DFT results

## zinc blende AlP, Na interstitial defect (Na$_{i}$)
hybrid DFT (HSE06) results
distance from the Na atom to its nearest neighbour, Al (charge +1): 2.56 Å